Calculated properties

r²SCAN predicts that Ag₇Cu₂ (I4/mmm, No. 139) has an electrons per atom (filled shells, Cu 3d) of 9.8, a band centre from the Fermi level (filled shells, Cu 3d) of -2.81 eV, an electrons per atom (filled shells, Ag 4d) of 9.9 and a band centre from the Fermi level (filled shells, Ag 4d) of -4.81 eV.